Compound, Space group, System, Method, Remark, Result, lab value
Sr₂PbSnO₆(010) surface, "P2₁/c, No. 14", film thickness 8.8 Å, HISS, -, calculated bandgap 2.78 eV, -
Ca₄PdAg(110) surface, "P4/mcc, No. 124", film thickness 10.4 Å, DFT (LDA), -, E_surf 0.91 J m⁻², -
YMn4Si2, Cmmm, -, r2SCAN-L, -, DOS within ~0.2 eV of EF 0.642 states/eV per atom, -
W₂RhCo, "I4/mmm, No. 139", "zirconium atom occupying a tungsten lattice site (Zr_W), on 1 of 16 sublattice sites", DFT-PBEsol, -, DOS within ~0.4 eV of EF 0.668 states/eV per atom, -
PtNiSi2, P21/m, -, DFT-HSE06, -, calculated bandgap 0.00 eV, -
MgAg₂Zn, "Fm-3m, No. 225", "cadmium atom occupying a magnesium lattice site (Cd_Mg), on 1 of 8 sublattice sites", r2SCAN+rVV10+SOC, -, DOS within ~0.4 eV of EF 0.261 states/eV per atom, -
Ag3SbF12, P-1, "Cl substituting for F (site 2 of 6), 1 in 24", DFT-PBEsol, -, substitution energy E_sub 0.97 eV, -
Fr4TlF5, I4, "neutral F vacancy (5-fold site), 40-atom cell", DFT-r2SCAN, -, total magnetization of the cell 1 Bohr magnetons; highest spin moment of any atom 0.194 Bohr magnetons, -
Ag₂CuSiS₄, "I-4, No. 82", "neutral missing copper atom (V_Cu), periodic cell with 32 atoms", DFT-HSE06, "doubtful: the average over energy may be far from the value at the Fermi level itself, and can even change the other way", DOS within ~0.4 eV of EF 0.538 states/eV per atom, -
Se, "P2₁2₁2₁, No. 19", "neutral vacancy (V_Se) (site 2 of 4), periodic cell with 32 atoms", HSE06+D3(BJ), -, calculated widest band gap in the vicinity of the Fermi level 2.182 eV; calculated energy gap between occupied and unoccupied states 2.182 eV, undoped Se (P3121): band gap 1.79 eV
AgSbSe3, C2/m, "neutral Sb vacancy, 30-atom cell, from the pure elements", PET-OMat-S (machine-learned potential), -, formation energy E_f 1.89 eV, -
Zr₄AsSeS₄, "Cm, No. 8", -, TM, doubtful: it includes the strain energy of another functional's geometry, mixing energy relative to Zr₄AsSe₅ and Zr₄AsS₅ in the C2/m structure -5.781 meV per atom, -